First-principles data

non-crystalline Al<sub>2</sub>O<sub>3</sub> with F, in reconstructed form, one impact of a neutral 25 eV H atom, 0° off-normal, 0 K slab, initial line of flight 1.32 Å from F (0.7 Å above z = 0) and 1.45 Å from Al (0.5 Å below), depth z positive into the slab from the outermost host atom / r²SCAN molecular dynamics (remark: one trajectory, not a mean; a learned potential made the glass) / instantaneous slab kinetic energy (t = 61.4 fs) 1.58 eV
a-In–Ga–Zn–O with cation ratio In:Ga:Zn = 2:3:1, In atom (bonded to 6 O; 3.83 Å from the defect) at interstitial H (charge -1; as a hydroxyl; nearest metals Ga at 2.3 Å, Ga at 2.3 Å, Ga at 2.7 Å, In at 2.8 Å and In at 2.9 Å) / r2SCAN (remark: such values missed their lab check, which had only other elements; a learned potential made the glass; metals trap two of the electrons, and in HSE06 such forms are almost never as stable as charge +1) / ¹¹⁵In C_Q -242 MHz / asymmetry η<sub>Q</sub> of the quadrupole coupling tensor 0.84
H-decorated O vacancy near the interface of amorphous ZrO<sub>2</sub> on amorphous Al<sub>2</sub>O<sub>3</sub>, a-Al<sub>2</sub>O<sub>3</sub> side of interface 1, d = 5.2 Å / HSE06 (remark: one site in one model; a nearby site is lower; a lower state of another sort isn't counted; a lower structure may be missing; the passivant doesn't stay bonded at the defect; includes a wider rearrangement of the stack; its depth differs with its charge; not checked against measurements) / DFT reaction energy of passivation against H<sub>2</sub> molecules, E<sub>F</sub> at mid-gap in amorphous ZrO<sub>2</sub> (negative values exothermic) -1.99 eV
quartz (O<sub>2</sub>Si) (P3<sub>2</sub>21, #154), copper interstitial adjacent to a substitutional carbon impurity at the oxygen site, charge +2, spin 1/2, about C1 symmetry, nucleus: C with 2 Si at 1.84 to 1.85 Å and 1 Cu at 2.11 Å, part of the defect and with the most spin / HSE06 (remark: may be spin-contaminated) / A<sub>iso</sub>(¹³C) 94.5 MHz / axial component b of the carbon-13 hyperfine tensor (A∥ = a + 2b) -59.9 MHz / site spin magnetisation (Voronoi-cell integration) 1.294 electrons / s contribution to the site's PAW-sphere spin magnetisation 0.037 electrons / local p-channel spin population (PAW-sphere projection) 0.639 electrons
unmodified cobalt (0001), ordered monolayer of the phosphonic acid C10H6F17O3P (R-PO(OH)2 → RPO3* + H2, R = 1H,1H,2H,2H-perfluorodecyl), packing density 2.72 molecules/nm², 1 per supercell / rev-vdW-DF2 (remark: not checked against measurements; uncertain by about 0.2 μB) / adsorbate-induced shift in the spin moment of the FM slab 0.1 μB per molecule
Ru(0001) surface with a (2×2) overlayer of O in hcp hollows at 0.25 ML coverage, band of the C-C stretch of CH bonded to two C and Ru (mixed with the bend of CH bonded to two C and two Ru; bend of CH bonded to two C and Ru; the 2nd highest in wavenumber of 3 such; one mode per cell) at the reacting site after the step RuCp2 → C10H9Ru* + H* (RuCp2 dissociates at a C-H bond of a ring), cell area 1.0 nm² / r²SCAN+rVV10 (remark: the product may have lower forms) / average bond length for the stretching mode 1.431 Å / Cartesian force constant of the bonded pair projected onto the bond axis 26.9 eV/Å² / fraction of the band's vibrational character from the assigned motion 55 %
A-La<sub>2</sub>O<sub>3</sub>, interstitial oxygen adjacent to a substitutional zirconium impurity at the lanthanum site, charge 0, spin 1/2, about Cs symmetry, nucleus: La with 7 O at 2.37 to 2.72 Å, 2.42 Å from the atom with the most spin / DD-PBE0 on HSE06 geometries (remark: this charge is never the stable one) / site spin magnetisation (Voronoi-cell integration) 0.015 electrons
MoCl<sub>5</sub> on fluorinated monoclinic HfO<sub>2</sub>(001) with F_br at 7.6 nm⁻², not dissociated, surface concentration 0.95E14 cm-2 / ωB97M-V//r²SCAN+rVV10 (remark: not checked against measurements; one of several forms of this termination; the surface is metastable, as it has a lower form) / adsorption energy, defined as E(adsorbate/surface) − E(surface) − E(free adsorbate) -1.99 eV
dimerized Si<sub>0.5</sub>Ge<sub>0.5</sub>(100)-(2×1) with all dimer atoms singly capped by hydrogen, etch step (*Ge)(*Si)(*SiH)GeH + H(g) → (*Si)(*SiH)GeH2 + *Ge• (H• breaking the Ge-Ge back bond), at a site with one Ge that starts bonded to H at 1.54, Si at 2.40, Si at 2.46 and Ge at 2.44 Å, whose 2.44 Å bond breaks, 1.22 nm² cell / r²SCAN+rVV10 (remark: one random arrangement of the alloy) / final-state length of the newly formed Ge–H bond 1.55 Å
amorphous indium-zinc oxide (5:1 In:Zn), O atom (neighbours Zn at 2.01 Å (which has 3 O), In at 2.05 Å (6 O), Zn at 2.09 Å (4 O), In at 2.18 Å (6 O); 2.76 Å from the defect) at an O vacancy (charge 0; the missing O was bonded to 1 In and 2 Zn; nearest metals Zn at 1.6 Å, Zn at 1.6 Å, In at 1.8 Å, In at 3.1 Å and In at 3.6 Å) / r²SCAN ΔSCF (remark: not checked against measurements; a learned potential made the glass) / oxygen 1s core-level binding energy minus its mean value in the film without defects -0.08 eV
a Ge vacancy with added 2 H near the interface of pseudomorphic Si0.5Ge0.5 on Si(001), 3.5 Å into the Si0.5Ge0.5 from interface 1 / r2SCAN (remark: one site in one model; not checked against measurements) / binding energy (positive if bound) relative to 2 separate atoms of interstitial H 8.1 Å into the Si0.5Ge0.5 (Fermi level at mid-gap of Si0.5Ge0.5) 3.95 eV / binding energy (positive if bound) relative to 2 separate atoms of interstitial H 8.1 Å into the Si0.5Ge0.5 (Fermi level at the CBM of Si0.5Ge0.5) 3.33 eV
gas-phase dissociative ionization e⁻ + PtMe3(NH2) → PtMe2(NH2)⁺ + CH3 + 2 e⁻ / PBE0-D3(BJ)//ωB97X-D3(BJ) (remark: not checked against measurements) / 0 K thermochemical threshold energy 9.21 eV